Simulation summary

formula, space group, system, theory, remark, result
rhombohedral MgSc₄Se₈Y, R3m, "neutral Mg on the Se site (Mg(Se)) (next to 1 Mg and 3 Sc), supercell of 28 atoms", HSE06 hybrid DFT, -, average DOS within approximately ±0.4 eV of the Fermi level 0.490 states/eV per atom
orthorhombic GaMnO₅Sr₂, Ima2, "neutral Cu interstitial (Cuᵢ), supercell of 36 atoms", r2SCAN meta-GGA, -, average DOS within approximately ±0.4 eV of the Fermi level 0.040 states/eV per atom; spin polarisation in the vicinity of the Fermi level 99.99 %; total spin moment per cell 17 μB; largest local magnetic moment (spin contribution) 3.671 μB
Ni5Sb2, P-1, "Bi substituting for Sb (10-fold site), 1 in 8", r²SCAN+rVV10+SOC, -, average DOS within approximately ±0.4 eV of the Fermi level 0.741 states/eV per atom
trigonal GaIn₂Te₃, P-3m1, -, DFT (PBEsol), -, average DOS within approximately ±0.4 eV of the Fermi level 0.430 states/eV per atom
tetragonal Ag₆As₂Sr, P4/mmm, "neutral Sr on the Ag site (Sr(Ag)) (site 3 of 3), supercell of 36 atoms", DFT (PBEsol), -, average DOS within approximately ±0.4 eV of the Fermi level 0.328 states/eV per atom
TiTa2VC3, R3m, -, HSE06 hybrid DFT, "doubtful: the average over energy may be far from the value at the Fermi level itself, and can even change the other way", average DOS within approximately ±0.4 eV of the Fermi level 0.414 states/eV per atom
2Ha-tantalum diselenide, -, "As atom occupying a Ta lattice site (As(Ta)), sublattice concentration 1/8", DFT-LDA, -, average DOS within approximately ±0.4 eV of the Fermi level 0.608 states/eV per atom
monoclinic Hf₂S₈VZr, P2/m, "N atom occupying a S lattice site (N(S)) (next to 2 Hf and 1 V), sublattice concentration 1/16", vdW-DF-cx, -, average DOS within approximately ±0.4 eV of the Fermi level 0.199 states/eV per atom; spin polarisation in the vicinity of the Fermi level 64.12 %; total spin moment per cell 0.959 μB; largest local magnetic moment (spin contribution) 1.006 μB
trigonal O₉RuSr₃Ti₂, P-3m1, -, optB88-vdW, -, average DOS within approximately ±0.4 eV of the Fermi level 0.226 states/eV per atom; spin polarisation in the vicinity of the Fermi level -34.43 %; largest local magnetic moment (spin contribution) 1.271 μB
Pd6AuSn12, R-3, "neutral Pd vacancy, 38-atom cell", r2SCAN meta-GGA, -, average DOS within approximately ±0.4 eV of the Fermi level 0.450 states/eV per atom
tetragonal InMg₂Rh₃, P4/mmm, "Al atom occupying an In lattice site (Al(In)), sublattice concentration 1/4", r²SCAN+SOC, -, average DOS within approximately ±0.4 eV of the Fermi level 0.425 states/eV per atom
orthorhombic HfNb₆Ti, Cmmm, -, r²SCAN+SOC, -, average DOS within approximately ±0.4 eV of the Fermi level 1.473 states/eV per atom